Computed values

With PBE, we obtain for indium monosulfide (InS) [F-43m] (remark: doubtful: it includes the strain energy of another functional's geometry) an energy relative to the P63/mmc structure of 248.8 meV/atom.
With PET-OMat-S (machine-learned potential), we obtain for boron nitride (BN) [Fmm2] (remark: doubtful: it includes the strain energy of another functional's geometry) an energy relative to the P63/mmc structure of -7.37 meV/atom.
With PET-OMat-S (machine-learned potential), we obtain for rhombohedral graphite (C) [R-3m] (started as C2/m) (remark: doubtful: it includes the strain energy of another functional's geometry) an energy relative to the P63/mmc structure of -0.46 meV/atom.
Calculations on intermetallic MgZn2 [C2/c] with PET-OMAD-S (machine-learned potential) yield an energy relative to the P63/mmc structure of 110.8 meV/atom.
Calculations on δ′-niobium nitride [P63/mmc] (relaxed from the NiAs structure type) with PET-OMat-S (machine-learned potential) yield an energy relative to the P63/mmc structure of -19.09 meV/atom.